DFT results

Within r2SCAN + spin-orbit coupling, holes in BaAuP (P63/mmc) (remark: The undoped crystal's own electrons and holes change the coefficient by 10 μV/K or more up to 10²⁰ per cm³ at 300 K, up to 10²⁰ at 600 K and up to 10²⁰ at 900 K, and the second set's often at heavier doping and lower temperature too. Those values, of which some even have their sign reversed, hang on the overlap, and on giving electrons and holes the same relaxation time. r2SCAN can close a real gap) is found to have a (S²σ/τ)_max at T = 300 K of 3.5 ×10¹⁰ W/(m K² s), a (S²σ/τ)_max at T = 600 K of 14 ×10¹⁰ W/(m K² s) and a (S²σ/τ)_max at T = 900 K of 28 ×10¹⁰ W/(m K² s). Within r2SCAN+U, FeRb2F5 (Pnma, #62) is found to have a F_vib(50 K) of 40 meV per atom, a F_vib(100 K) of 36 meV per atom, a F_vib(200 K) of 18 meV per atom, a F_vib(298 K) of -10 meV per atom, a F_vib(600 K) of -136 meV per atom and a F_vib(1000 K) of -361 meV per atom. Within r2SCAN + spin-orbit coupling, electron carriers in D024 Pt3Ti (P63/mmc, #194) (remark: The undoped crystal's own electrons and holes change the coefficient by 10 μV/K or more up to 10²¹ per cm³ at 300 K, up to 10²¹ at 600 K and up to 10²¹ at 900 K, and the second set's often at heavier doping and lower temperature too. Those values, of which some even have their sign reversed, hang on the overlap, and on giving electrons and holes the same relaxation time. HSE06 gives these bands no gap) is found to have a Seebeck coefficient (1e+18 cm⁻³ doping, 900 K) of 42 μV K⁻¹, a Seebeck coefficient (1e+19 cm⁻³ doping, 900 K) of 42 μV K⁻¹, a Seebeck coefficient (1e+20 cm⁻³ doping, 900 K) of 38 μV K⁻¹ and a Seebeck coefficient (1e+21 cm⁻³ doping, 900 K) of 7 μV K⁻¹. RuP3O9 (P-1) (at 300 K) was studied in r2SCAN, where its median mean free path of heat-carrying phonons equals 36 nm, its median heat-carrier speed equals 3.0 km/s and its τ_median of heat-conducting phonons equals 11 ps.